WMo5 (C2/m) / r2SCAN / average distance from the W site to its 8 nearest neighbors: 2.733 Å